compound & symmetry & system & expt. & method & remark & result \\
\hline
MnTe & Fm-3m & - & MnTe (hexagonal, P63/mmc): density = 6 g/cm³ (298 K) & GGA-PBEsol & not the ground state & density 6.940 g/cm³; mean distance to the nearest neighbour 2.795 Å; lattice constant a 5.590 Å; mean distance from Mn to its 6 nearest neighbours 2.795 Å \\
CrMnWReTa4 & Pmm2 & 1:1 superlattice & - & r²SCAN & - & density 16.06 g/cm³; mean distance to the nearest neighbour 2.671 Å; lattice constant a 3.142 Å; lattice constant b 4.460 Å; lattice constant c 8.859 Å \\
Ir6NbTa & P-3m1 & 2:2 superlattice & - & r²SCAN & - & density 19.91 g/cm³; mean distance to the nearest neighbour 2.739 Å; lattice constant a 5.551 Å; lattice constant c 8.920 Å; mean distance from Nb to its 12 nearest neighbours 2.768 Å; mean distance from Ta to its 12 nearest neighbours 2.768 Å \\
TiNbAl2 & P4/mmm & 1 + 1 superlattice & - & r²SCAN & - & density 4.940 g/cm³; mean distance to the nearest neighbour 2.823 Å; lattice constant a 2.823 Å; lattice constant c 8.214 Å; mean distance from Ti to its 12 nearest neighbours 2.835 Å; mean distance from Nb to its 12 nearest neighbours 2.866 Å \\